Formula & Case & Method & Remark & Result \\
\hline
clean RuAl(110) surface & Br atom (bonded to Si, and to Ru of the surface; one of 2 alike) of intact adsorbed SiBr4, 1.00 nm⁻² coverage & RPBE ΔSCF on r2SCAN+rVV10 geometries & not checked against measurements; at best metastable, as a reacted form is lower & core-level Br 3d5/2 binding-energy shift (relative to Br bonded to Si in gaseous SiBr4, after adding the adsorbate-free surface's work function) -1.46 eV \\
non-crystalline Al$_{2}$O$_{3}$ carrying 7.2 OH per nm² of surface & Br atom (bonded to Si; Br-Si 2.40 Å; one of 2 alike) of intact adsorbed SiBr4, 0.90 nm⁻² coverage & PBEsol ΔSCF on r2SCAN+rVV10 geometries & not checked against measurements; one small patch, and a learned potential made the glass; the surface is metastable, as it has a lower form; at best metastable, as a reacted form is lower & core-level Br 3d5/2 binding-energy shift (relative to Br bonded to Si in gaseous SiBr4) -2.64 eV \\